According to r2SCAN, ScNbCo2 (space group P4/mmm, no. 123) has a real part of the dielectric function at 633 nm of 13 and an imaginary part of the relative permittivity at 633 nm of 22. According to r2SCAN, La3Ag4P4O2 (space group I4/mmm, no. 139) has a real part of the dielectric function at 633 nm of 11 and an imaginary part of the relative permittivity at 633 nm of 8.3. According to r2SCAN, Sc6RhSb2 (space group P-62m) has a real part of the dielectric function at 633 nm of 1.6 and an imaginary part of the relative permittivity at 633 nm of 11. According to r2SCAN, Hf3NiRh2Ga3 (space group P-62m, no. 189) has a real part of the dielectric function at 633 nm of 9.0 and an imaginary part of the relative permittivity at 633 nm of 22. According to r2SCAN, GdCo2B2C (space group I4/mmm, no. 139) has a real part of the dielectric function at 633 nm of 0.87 and an imaginary part of the relative permittivity at 633 nm of 26. At the r2SCAN level, Sc2VCo3 (space group P63/mmc, no. 194) shows a real part of the dielectric function at 633 nm of 2.7 and an imaginary part of the relative permittivity at 633 nm of 30. At the r2SCAN level, ScZr5Al6 (space group Immm, no. 71) shows a real part of the dielectric function at 633 nm of 0.81 and an imaginary part of the relative permittivity at 633 nm of 17. At the r2SCAN level, L11 CoPt shows a real part of the dielectric function at 633 nm of -15 and an imaginary part of the relative permittivity at 633 nm of 29. At the r2SCAN level, Sc5Ir4Zn (space group P4/mmm) shows a real part of the dielectric function at 633 nm of -8.5 and an imaginary part of the relative permittivity at 633 nm of 14. At the r2SCAN level, Y5Mg4Zn (space group P4/mmm, no. 123) shows a real part of the dielectric function at 633 nm of -2.1 and an imaginary part of the relative permittivity at 633 nm of 17. At the r2SCAN level, Sc2PO (space group R-3m, no. 166) shows a real part of the dielectric function at 633 nm of 1.9 and an imaginary part of the relative permittivity at 633 nm of 8.1. At the r2SCAN level, Ag5Au (space group Amm2) shows a real part of the dielectric function at 633 nm of -17 and an imaginary part of the relative permittivity at 633 nm of 3.3. According to r2SCAN, Ba3Cu (space group P4/mmm) has a real part of the dielectric function at 633 nm of -4.1 and an imaginary part of the relative permittivity at 633 nm of 11. According to r²SCAN+rVV10, LaY2Te3 (space group P-3m1, no. 164) has a real part of the dielectric function at 633 nm of -1.7 and an imaginary part of the relative permittivity at 633 nm of 3.3. At the r²SCAN+rVV10 level, Ge2AsTe4 (space group C2/m, no. 12) shows a real part of the dielectric function at 633 nm of 6.6 and an imaginary part of the relative permittivity at 633 nm of 37. At the r2SCAN level, SrNiPdP2 (space group I-4m2, no. 119) shows a real part of the dielectric function at 633 nm of 0.24 and an imaginary part of the relative permittivity at 633 nm of 11.